First-principles data

| Compound | System | Theory | Remark | Quadrupole coupling C_Q of ⁶⁷Zn [MHz] | Field-gradient asymmetry η |
|---|---|---|---|---|---|
| a-InGaZnO₄ (cooling rate 270 K/ps) | Zn atom (bonded to 4 O at 1.88 to 2.09 Å), pristine, quenched model 8 | r²SCAN | such values missed their lab check; a learned potential made the glass | -26.5 | 0.45 |